{"formula": "Ir(111) (clean surface)", "case": "surface Ir atom (bonded to 9 Ir, and to I and Hf of the adsorbate; 0.1 Å above the adsorbate-free surface's top heavy atom; one of 3 alike) beside intact adsorbed HfI4, at a coverage of 0.98/nm²", "xc": "PBEsol ΔSCF on r2SCAN+rVV10 geometries", "remark": "its lab check passed, but had no case like this; partly dissociated, with a bond stretched by over 18%; at best metastable, as a reacted form is lower", "core-level Ir 4f7/2 binding energy (from the Fermi level, calibrated to one measured line) [eV]": 60.44, "core-level Ir 4f7/2 binding-energy shift (relative to the substrate's own line) [eV]": -0.37}